DFT results

PBE gives the Pa3O4N2Br (0001) surface (R-3m, No. 166) a surface energy γ of 0.2 J m⁻².
r2SCAN gives the CsCl-type MgPd (211) surface a surface energy γ of 1.4 J m⁻².